Computed values

## Hf2TiSiO8 [P2/m], P = 9 GPa
MS-B86bl results
hole effective mass mh* harmonically averaged over directions: 1.835 m_e